| crystal | space group | theory | modulus of elasticity in shear [GPa] | modulus of elasticity [GPa] |
|---|---|---|---|---|
| Ru₂ReTa₃ | P3̄m1 | PBE | 83.3 | 226 |
| NbSn2 | Fddd | PBE | 47.6 | 123 |
| GaAuCa | Pnma | r2SCAN | 29.6 | 78 |
| ReFeLa₂N₅ | P4/mcc | r2SCAN | 99 | 259 |